Calculated properties

With DFT-LDA, we obtain for NiAs-type aluminum monophosphide [P63/mmc, No. 194] a density of states N(E) averaged over approximately EF ± 0.4 eV of 0.200 states/eV per atom. Calculations on bcc vanadium metal(001) surface (5.9 Å thick) with PET-OMat-S (machine-learned potential) yield a surface energy σ of 2.46 J m⁻². In the lab, V (bcc, Im-3m) shows a mean surface energy of 2.5 J/m². Calculations on Nb2RhCo [P4/mmm] with hybrid DFT (HSE06) (remark: doubtful: it includes the strain energy of another functional's geometry) yield a heat of formation of -0.12 eV/atom. With vdW-DF2, we obtain for tetragonal CdHg4SSe4(100) surface [I-4m2, No. 119] (4.3 Å thick) an E_vac − E_CBM of 4.73 eV. With DFT (PBEsol), we obtain for an antimony-on-tellurium substitution (site 1 of 3) in tetragonal MgCd5Te6 (magnesium cadmium telluride) [P-4m2, No. 115] (substitution level 1/12) (remark: doubtful) a cell spin magnetic moment of 0.334 Bohr magnetons and a maximum spin magnetic moment on a single atom of 0.095 Bohr magnetons. Calculations on cubic Mn-Rh-Ni-Al compound MnRhNiAl(110) surface [F-43m, No. 216] (6.2 Å thick) with DFT (r2SCAN) yield a net spin moment of 1.18 μB/atom. Calculations on the (110) face of tetragonal BaPt2As (barium platinum arsenide) [I-42d, No. 122] (7.3 Å thick) with DFT (r2SCAN) yield a surface energy σ of 0.88 J m⁻². Calculations on the neutral zirconium self-interstitial in orthorhombic Zr3Ti4As4 (zirconium titanium arsenide) [Immm, No. 71] (relative to the pure elements, supercell of 33 atoms) with r2SCAN+D3(BJ) yield a defect formation enthalpy ΔHf of 2.82 eV.